Calculations on C3H10BF4N (#11) with r2SCAN+rVV10 yield an average atomic basin volume of carbon from Bader analysis of 9.3 Å^3, an average atomic basin volume of hydrogen from Bader analysis of 5.4 Å^3, an average atomic basin volume of boron from Bader analysis of 1.0 Å^3, an average atomic basin volume of nitrogen from Bader analysis of 8.9 Å^3 and an average atomic basin volume of fluorine from Bader analysis of 15.8 Å^3.
With r2SCAN+U+rVV10, we obtain for AgCoCl4 (#13) an average atomic basin volume of silver from Bader analysis of 16.5 Å^3, an average atomic basin volume of cobalt from Bader analysis of 10.6 Å^3 and an average atomic basin volume of chlorine from Bader analysis of 26.5 Å^3.
Calculations on HfTi2Ni2Pd2As4 (Pm) with r²SCAN yield an average atomic basin volume of hafnium from Bader analysis of 13.3 Å^3, an average atomic basin volume of titanium from Bader analysis of 10.5 Å^3, an average atomic basin volume of nickel from Bader analysis of 12.8 Å^3, an average atomic basin volume of palladium from Bader analysis of 17.4 Å^3 and an average atomic basin volume of arsenic from Bader analysis of 20.1 Å^3.
With r²SCAN, we obtain for pseudo-hollandite TlCr5Se8 an average atomic basin volume of thallium from Bader analysis of 31.5 Å^3, an average atomic basin volume of chromium from Bader analysis of 10.7 Å^3 and an average atomic basin volume of selenium from Bader analysis of 27.4 Å^3.